- H-precovered Si0.5Ge0.5(001)-(2×1), reaction site excepted, under −2.0% epitaxial strain to match Si, reaction SiHCl3(g) → SiHCl2* + Cl* (dissociative adsorption) at the two atoms of one dimer (bare Ge and bare Ge), surface cell area 2.36 nm²: r2SCAN+rVV10 (remark: not checked against measurements; one random arrangement of the alloy) adsorption energy before reaction (negative if bound) -0.44 eV, reaction energy (from the separated reactants to the product) -1.62 eV
- otherwise H-covered Si(001)-2×1, reaction PH2C(CH3)3(g) → PHC(CH3)3* + H* (dissociative adsorption) at the two atoms of one dimer (bare Si and bare Si), 2.36 nm² cell: rev-vdW-DF2//r2SCAN+rVV10 (remark: not checked against measurements) adsorption energy before reaction (negative if bound) -1.48 eV, reaction energy (from the separated reactants to the product) -2.41 eV
- Ru(0001) clean surface, reaction WF6 → WF5* + F* (dissociative adsorption), surface cell area 1.01 nm²: r2SCAN+rVV10 (remark: not checked against measurements) adsorption energy before reaction (negative if bound) -1.29 eV, reaction energy (from the separated reactants to the product) -1.50 eV, reaction energy (from the separated reactants to the product, at the best site found) -1.63 eV
- hydroxylated rutile SnO2(110) (4.7 terminal OH nm⁻², 4.7 bridging OH nm⁻²), reaction O-H* + InEt3 → O-InEt2* + C2H6 (first ligand exchange), surface cell area 1.29 nm²: HSE06-D3(BJ)//r2SCAN+rVV10 (remark: not checked against measurements; other bonds change too; sensitive to the slab's thickness) adsorption energy before reaction (negative if bound) -1.06 eV, reaction energy (from the separated reactants to the separated products) -2.19 eV, reaction energy (from the separated reactants to the adsorbed products, before desorption) -2.48 eV, desorption energy of the gaseous product 0.29 eV